Computed values

Compound & Symmetry & Case & Functional & Energy relative to the P63mc (form 1) structure [meV/atom] \\
\hline
21R-SiC & - & - & non-SCC DFTB (tight binding) & 0.57 \\
4H-ZnS & P63mc & started as P63mc (form 2) & PET-OMAD-S (machine-learned potential) & 0.43 \\